Simulation summary

Si, bismuth–platinum defect pair (Bi_Si–Pt_Si), charge 0, spin 1/2, about Cs symmetry, nucleus: Bi with 3 Si at 2.62 to 2.63 Å and 1 Pt at 2.65 Å, part of the defect, 2.65 Å from the atom with the most spin by HSE06 (remark: the ground state is unsure) => net spin on the atom (in its Voronoi cell) 0.144 electrons, net s spin on the atom (in its PAW sphere) 0.033 electrons, net p spin on the atom (in its PAW sphere) 0.070 electrons
4H-SiC, technetium-for-silicon substitution, 4H polytype, charge +1, spin 1, on the quasi-cubic site of Si, about C3v symmetry, nucleus: Si with 4 C at 1.88 to 1.90 Å, 3.15 Å from the atom with the most spin, mean of 9 alike by PBEsol on HSE06 geometries => net spin on the atom (in its Voronoi cell) 0.022 electrons